First-principles data

## antiperovskite Ca3BiN (Pm-3m, No. 221), (110) face
r²SCAN+rVV10 results
surface formation energy: 1.1 J m-2

## Sb2Se2S (Pnma, No. 62), (301) face
r²SCAN+rVV10 results
surface formation energy: 0.2 J m-2